DFT results

Q: What does DD-r²SCAN give for Ga-site Sc complexed with a N vacancy (Sc_Ga–V_N) in wurtzite gallium nitride (net spin 0 μB at charge +3 and 1 μB at charge +2, in a metastable form at charge +2) (remark: the pair isn't bound at some charges; such values missed their lab check)?
A: The vertical luminescence energy for conduction-band electron capture, initial defect charge +3 is 1.97 eV and the vertical optical ionization energy, hole to the valence band, initial charge state +3 is 1.72 eV.

Task: estimate the HSE06 hybrid DFT result for Ga-site Si complexed with an O vacancy (Si_Ga–V_O) in IGZO (InGaZnO4) [P2/m, #10] (with its cations ordered, on the O site with 2 Ga + 2 Zn neighbours at a mean 1.99 Å, net spin 1 μB at charge +2 and 0 μB at charge +1, in a metastable form at charge +2) (remark: one charge is never the lowest (negative U); the pair isn't bound at some charges; such energies were too low in their lab check).
Answer: vertical luminescence energy for conduction-band electron capture, initial defect charge +2 0.19 eV, vertical photoionization energy for electron emission from charge state +1 2.64 eV, E_em^vert (h⁺ capture, initial q = +1) 0.38 eV and vertical optical ionization energy, hole to the valence band, initial charge state +2 2.83 eV

Task: estimate the HISS result for Hf-site Ru (Ru_Hf) in m-hafnium oxide (net spin 3 μB at charge +1 and 2 μB at charge 0) (remark: such values missed their lab check).
Answer: vertical luminescence energy for conduction-band electron capture, initial defect charge +1 3.64 eV and vertical photoionization energy for electron emission from charge state 0 5.42 eV

Q: What does HISS give for a N vacancy (V_N) in β-silicon nitride (on the N site with 3 Si neighbours at a mean 1.73 Å, net spin 0 μB at charge +1 and 1 μB at charge 0) (remark: such values missed their lab check)?
A: The vertical luminescence energy for conduction-band electron capture, initial defect charge +1 is 2.01 eV, the vertical photoionization energy for electron emission from charge state 0 is 4.35 eV, the E_em^vert (h⁺ capture, initial q = 0) is 2.28 eV and the vertical optical ionization energy, hole to the valence band, initial charge state +1 is 4.61 eV.